At the PBEsol ΔSCF on r2SCAN+rVV10 geometries level, a surface Co atom (bonded to 9 Co, and to Al of the adsorbate; 0.2 Å below the adsorbate-free surface's top heavy atom) beside intact adsorbed AlCl3 on bare Co(0001) (coverage 1.19 per nm²) (remark: its lab check passed, but had no case like this; at best metastable, as a reacted form is lower; about the mean of a spin-split line) shows a binding energy offset of the cobalt 2p3/2 photoemission peak from the substrate's own peak of -0.13 eV.